Calculated properties

DFT-r2SCAN run on CuAu-I-type Ga2SbAs, +2.25% biaxial strain in the (100) plane finished: lowest optical phonon frequency at Γ (imaginary shown as negative) = 69.97 cm^-1
DFT-PBEsol run on YSc2N3 (P-3m1) finished: lowest optical phonon frequency at Γ (imaginary shown as negative) = 154.3 cm^-1
MACE-MPA-0+D3(BJ) (machine-learned potential) run on brucite MgH2O2, +6.75% shear strain between [0001] and [1-100] finished: lowest optical phonon frequency at Γ (imaginary shown as negative) = 275.7 cm^-1
revPBE+D3(BJ) run on antiperovskite SnCa3O (No. 221) finished: lowest optical phonon frequency at Γ (imaginary shown as negative) = 124.3 cm^-1
MACE-MPA-0 (machine-learned potential) run on Pb3SnSe4 (No. 221) finished: lowest optical phonon frequency at Γ (imaginary shown as negative) = -67.75 cm^-1
MACE-MPA-0+D3(BJ) (machine-learned potential) run on AlNbC2 (P63mc) finished: lowest optical phonon frequency at Γ (imaginary shown as negative) = 68.64 cm^-1
SevenNet-l3i5+D3(BJ) (machine-learned potential) run on Hf3ZrO8 (No. 21) finished: lowest optical phonon frequency at Γ (imaginary shown as negative) = 97.43 cm^-1
PBEsol+D3 run on LuNaS2 (No. 166) finished: lowest optical phonon frequency at Γ (imaginary shown as negative) = 141.4 cm^-1
DFT-PBE run on TaLi2SbO6 (No. 146), at 12 GPa finished: lowest optical phonon frequency at Γ (imaginary shown as negative) = 191.1 cm^-1, mean electronic dielectric constant ε∞ = 4.555, orientationally averaged refractive index in the long-wavelength limit = 2.134, birefringence (ne − no) = 0.044
GFN1-xTB (tight binding) run on SiGe (P-3m1), +4.5% biaxial strain in the (0001) plane finished: lowest optical phonon frequency at Γ (imaginary shown as negative) = 41.74 cm^-1
DFT-PBE run on NiHfGe (No. 216), +1% biaxial strain in the (001) plane finished: lowest optical phonon frequency at Γ (imaginary shown as negative) = 182.1 cm^-1
SevenNet-0 (machine-learned potential) run on Bi4Re2CaSr (No. 99) finished: lowest optical phonon frequency at Γ (imaginary shown as negative) = -70.36 cm^-1
GFN1-xTB (tight binding) run on B2NP (No. 160), +1.5% biaxial strain in the (0001) plane finished: lowest optical phonon frequency at Γ (imaginary shown as negative) = 280.7 cm^-1
DFT-PBE run on wurtzite CdSe (No. 186), +1.5% biaxial strain in the (0001) plane finished: lowest optical phonon frequency at Γ (imaginary shown as negative) = 35.40 cm^-1
DFT (LDA) run on HgLiP (No. 216) finished: lowest optical phonon frequency at Γ (imaginary shown as negative) = 168.7 cm^-1
SevenNet-0 (machine-learned potential) run on Sr2ZrTiO6 (P4/mmm) finished: lowest optical phonon frequency at Γ (imaginary shown as negative) = -272.5 cm^-1
DFT-PBE run on WS2, atomically thin sheet finished: lowest optical phonon frequency at Γ (imaginary shown as negative) = 288.6 cm^-1
rigid-ion Morse (force field) run on BaZrO3 (I4/mcm), -1% uniaxial strain along [001] (remark: doubtful: the result may have an error that comes from the set-up or the analysis) finished: lowest optical phonon frequency at Γ (imaginary shown as negative) = 136.1 cm^-1
DFT-PBE run on ZnHgSiSe4 (No. 82) finished: lowest optical phonon frequency at Γ (imaginary shown as negative) = 44.00 cm^-1
DFT-PBE run on SnTiPb2O6 (No. 25), on the lattice of Ba2TiSnO6 finished: lowest optical phonon frequency at Γ (imaginary shown as negative) = -117.3 cm^-1, mean electronic dielectric constant ε∞ = 6.314, orientationally averaged refractive index in the long-wavelength limit = 2.513
MACE-MPA-0+D3(BJ) (machine-learned potential) run on β-InSe, +1.5% biaxial strain in the (0001) plane, other dimensions held finished: lowest optical phonon frequency at Γ (imaginary shown as negative) = 16.62 cm^-1
MACE-MPA-0 (machine-learned potential) run on InB5P2Sb4 (No. 156) finished: lowest optical phonon frequency at Γ (imaginary shown as negative) = 37.60 cm^-1
DFT-PBEsol run on matlockite (PbFCl) (P4/nmm), -1.5% uniaxial strain along [001] finished: lowest optical phonon frequency at Γ (imaginary shown as negative) = 45.89 cm^-1, mean electronic dielectric constant ε∞ = 4.814, orientationally averaged refractive index in the long-wavelength limit = 2.194, birefringence (ne − no) = -0.122; vs experiment: unstrained PbFCl (P4/nmm): refractive index = 2.15 (single crystal, at 420 nm)
Tersoff (force field) run on 3C-SiC (No. 216), -1% uniaxial strain along [001] finished: lowest optical phonon frequency at Γ (imaginary shown as negative) = 989.4 cm^-1